Simulation summary

r2SCAN meta-GGA gives the $\mathrm{Sn_{Ga}}$–$\mathrm{N_{i}}$ center in alpha-GaN (charge 0, C1 but nearly Cs symmetry, local vibrational mode: the 3rd highest of 4, in a phonon gap) (remark: its lab check passed, but had no case like this) a Δω$_{harm}$ (¹⁴N → ¹⁵N at the defect N) of -6.2 cm-1 and a Δω$_{harm}$ (¹⁴N → ¹⁵N, one N at 1.57 Å from the defect N) of -6.1 cm-1.